DFT results

Hf2CS MAX phase [P63/mmc, #194] was studied in r²SCAN+rVV10, where its net magnetic moment μ equals 0.00 μB per atom.
Within DFT-PBE, Pt2TiAl [Fm-3m, #225] is found to have a net magnetic moment μ of 0.00 μB per atom.
Within DFT-r2SCAN, NaMgAlF6 [Imma] is found to have a net magnetic moment μ of 0.00 μB per atom.
Tl3OBr [P63/mmc, #194] was studied in HSE06+D3, where its net magnetic moment μ equals 0.00 μB per atom.
Within r²SCAN+rVV10, aluminum antimonate [Pnc2, #30] is found to have a net magnetic moment μ of 0.00 μB per atom.
Li2Al3TaO8 [R-3m, #166] was studied in DFT-r2SCAN, where its net magnetic moment μ equals 0.00 μB per atom.
Pt2CuAl [Fm-3m, #225] was studied in DFT-r2SCAN, where its net magnetic moment μ equals 0.00 μB per atom.
Within DFT-PBE, La3Ac [Pm-3m] is found to have a net magnetic moment μ of 0.00 μB per atom.
Within DFT-r2SCAN, Ba3AlN3 [P63/m, #176] is found to have a net magnetic moment μ of 0.00 μB per atom.
Sr2FeSnO6 [P4/mmm, #123] was studied in r²SCAN+U (remark: the magnetic order is undecided), where its net magnetic moment μ equals 0.00 μB per atom.
MgAu9 [P2/m, #10] was studied in DFT-r2SCAN, where its net magnetic moment μ equals 0.00 μB per atom.
Within DFT-r2SCAN, ZrGaSb [P4/nmm, #129] is found to have a net magnetic moment μ of 0.00 μB per atom.
Within DFT-r2SCAN, Ruddlesden–Popper Sr3Ti2O7 [I4/mmm] is found to have a net magnetic moment μ of 0.00 μB per atom.
Within DFT-r2SCAN, SrCaZnF6 [Cmcm, #63] is found to have a net magnetic moment μ of 0.00 μB per atom.
Within r²SCAN+rVV10, PbAuBr3 [P21/c, #14] is found to have a net magnetic moment μ of 0.00 μB per atom.
Within DFT-r2SCAN, scandium oxychloride [Pmmn, #59] is found to have a net magnetic moment μ of 0.00 μB per atom.
CsLi3Pt6 [P-62m] was studied in DFT-r2SCAN, where its net magnetic moment μ equals 0.00 μB per atom.
YRu2SiC [Cmcm] was studied in DFT-r2SCAN, where its net magnetic moment μ equals 0.00 μB per atom.
Ca6GaBiO2 [Fm-3m, #225] was studied in DFT-r2SCAN, where its net magnetic moment μ equals 0.00 μB per atom.
Within DFT-r2SCAN, Ti2Mo5S13 [R3, #146] is found to have a net magnetic moment μ of 0.00 μB per atom.
Within DFT-HSE06, Th2N2Te [I4/mmm] is found to have a net magnetic moment μ of 0.00 μB per atom.
Within DFT-r2SCAN, RaAuBi [P-6m2, #187] is found to have a net magnetic moment μ of 0.00 μB per atom.
LiMgPdSn [F-43m] was studied in r²SCAN+rVV10, where its net magnetic moment μ equals 0.00 μB per atom.
Within r²SCAN+rVV10, Pb2CdI6 [P-31m, #162] is found to have a net magnetic moment μ of 0.00 μB per atom.